## ordered Ba0.8Ca0.2Te (I4/mmm, tetragonal), under biaxial strain of +2.4% in the (110) plane
PET-OMat-S (machine-learned potential) results
volume: 44.2 Å³/atom

## MgIn2SeS3 (P1, triclinic)
DFT (LDA) results
volume: 24.8 Å³/atom

## Sr3InPO3 (P63/mmc, hexagonal)
DFT (r2SCAN) results
volume: 24.4 Å³/atom

## Ti6IrBi (Pm-3, cubic)
DFT-PBEsol results
volume: 16.5 Å³/atom

## PdSbAs (Pmn21, orthorhombic)
DFT-PBEsol results
volume: 20.8 Å³/atom

## Mg2SrBr6 (P-62m, hexagonal)
AM05 results
volume: 26.8 Å³/atom

## zinc hexafluorosilicate (Fm-3m, cubic)
DFT (LDA) results
volume: 12.3 Å³/atom

## ScCuSe2 (C2/m, monoclinic)
vdW-DF results
volume: 22.8 Å³/atom

## Co3PtN (Pm-3m, cubic)
PET-OMat-S (machine-learned potential) results
volume: 11.0 Å³/atom

## Al4N2AsSb (Pmm2, orthorhombic)
DFT-PBEsol results
volume: 16.5 Å³/atom

## AuRhO2 (P63/mmc, hexagonal)
r2SCAN-L results
volume: 13.0 Å³/atom

## TiPt6Pd (P4/mmm), at 10 GPa
rMS-RPBEl results
volume: 14.3 Å³/atom